Calculated properties

Within r²SCAN, Ti5Si3C (0001) (space group #193) (top layer half a plane of Ti2C, then Ti3Si3) is found to have a Δz of surface Ti (positive away from the slab center) of -0.05 Å and a Δz of surface C (positive away from the slab center) of -0.87 Å.
Zr8CN2 (110) (space group #12) (top layer half a plane of C, then Zr) was studied in r²SCAN, where its Δz of surface C (positive away from the slab center) equals -2.11 Å.
AgAsSe2 (10-14) (space group #166) (top layer AgAsSe2, then AgAsSe2) was studied in r²SCAN, where its Δz of surface Se (positive away from the slab center) equals -0.02 Å, its Δz of surface Ag (positive away from the slab center) equals -0.02 Å and its Δz of surface As (positive away from the slab center) equals -0.07 Å.
Within r²SCAN, Al2ZnAg (10-14) (space group #166) (top layer Al2ZnAg, then Al2ZnAg) is found to have a Δz of surface Al (positive away from the slab center) of 0.00 Å, a Δz of surface Zn (positive away from the slab center) of -0.02 Å and a Δz of surface Ag (positive away from the slab center) of 0.13 Å.